Calculated properties

Within r2SCAN meta-GGA, rhombohedral Al₄GaP₅ in R3m, #160 ((0001) biaxial strain, ε = +3%) is found to have an electron effective mass of 0.34 mₑ. Within rSCAN, Sc3Al2BN6 in P3m1 is found to have a theoretical band gap E_g of 3.04 eV. tetragonal Ba₂O₆SnTi in P4/mmm, #123 ((110) biaxial strain, ε = -1.5%) was studied in DFT (PBEsol), where its theoretical E_g (direct) equals 2.914 eV. tetragonal PdRu in P4/mmm, #123 was studied in DFT (PBEsol), where its volume per atom equals 13.9 Å³/atom. Within r2SCAN meta-GGA, rhombohedral AlBiO₃ in R3m, #160 ((0001) biaxial strain, ε = +3%) (remark: doubtful) is found to have a longest O bond length in the first coordination shell of 2.025 Å. Ti4VC2N3 in R3m was studied in TPSS, where its D(E) averaged from about 0.2 eV below to about 0.2 eV above E_F equals 0.406 states/eV per atom. NiWO4 in P2/c (-3% biaxial strain in the (100) plane, other dimensions held) was studied in DFT (PBEsol), where its avg. NN distance r_NN equals 1.865 Å, its shortest O–X distance (X in the first shell) equals 1.811 Å and its longest O bond length in the first coordination shell equals 2.064 Å. Within MACE-MPA-0 (machine-learned potential), trigonal Al₃IrPt₄ in P3m1, #156 (remark: without LO-TO splitting) is found to have a highest optical phonon frequency at Γ of 369 cm⁻¹.